Computed values

ScIr2Ga2 in P4/mbm by r2SCAN meta-GGA → mean Bader effective charge Q<sub>B</sub> of Sc 1.50 e, mean Bader effective charge Q<sub>B</sub> of Ir -1.29 e, mean Bader effective charge Q<sub>B</sub> of Ga 0.55 e
C<sub>11</sub>H<sub>12</sub>ClNO<sub>4</sub> in #2 by r2SCAN+rVV10 → electron band mass 9.30 m_e
KPa(PO4)2 in P-3 by r2SCAN shifted to the HSE06 gap → n(E ⊥ c) at 589 nm 1.67, refractive index along the c axis at 589 nm 1.70
C<sub>24</sub>H<sub>36</sub>N<sub>2</sub>O<sub>4</sub>S<sub>2</sub> in #2 by r2SCAN+rVV10 → cell volume per atom 9 Å3/atom
Cs<sub>4</sub>OsH<sub>6</sub> in #229, Mössbauer signal from 189Os nuclei by r2SCAN+rVV10 → isomer shift δ at the Os site referred to the iridium-189 source 0.25 mm/s
Zr<sub>3</sub>In<sub>3</sub>Al<sub>2</sub> in #189 by r2SCAN meta-GGA → average Bader volume of Zr 17.4 Å^3, average Bader volume of In 25.3 Å^3, average Bader volume of Al 19.8 Å^3
Fr<sub>2</sub>B<sub>12</sub>H<sub>12</sub> in #202 by r2SCAN meta-GGA → electric field gradient (EFG) V<sub>zz</sub> at francium nuclei 0.00 ×10²¹ V/m², electric field gradient (EFG) V<sub>zz</sub> at boron nuclei -0.69 ×10²¹ V/m², quadrupole asymmetry parameter for boron 0.03, magnitude of C<sub>Q</sub>(B) 0.680 MHz, highest-frequency B NQR line 0.340 MHz, electric field gradient (EFG) V<sub>zz</sub> at hydrogen nuclei 1.98 ×10²¹ V/m²
Co2RhIr3 in R-3m by r2SCAN meta-GGA → mean Bader effective charge Q<sub>B</sub> of Co 0.42 e, mean Bader effective charge Q<sub>B</sub> of Rh -0.04 e, mean Bader effective charge Q<sub>B</sub> of Ir -0.27 e